| Compound | Symmetry | Case | Method | Result |
|---|---|---|---|---|
| TaMoSe₃Te | P3m1 | - | DFT (PBE) | D(E) averaged from about 0.2 eV below to about 0.2 eV above EF 0.458 states/eV per atom |
| NiPd | R-3m | - | WC | D(E) averaged from about 0.2 eV below to about 0.2 eV above EF 1.614 states/eV per atom; average band velocity magnitude at EF 2.549 10⁵ m/s; spin polarization near EF -66.85 %; largest on-site spin moment 0.817 μB |
| CdAl₂CSi | P3m1 | pressure: 3 GPa | LAK | D(E) averaged from about 0.2 eV below to about 0.2 eV above EF 0.301 states/eV per atom |
| B2 MgLu | Pm3̄m | - | DFT (PBEsol) | D(E) averaged from about 0.2 eV below to about 0.2 eV above EF 1.121 states/eV per atom; average band velocity magnitude at EF 3.817 10⁵ m/s |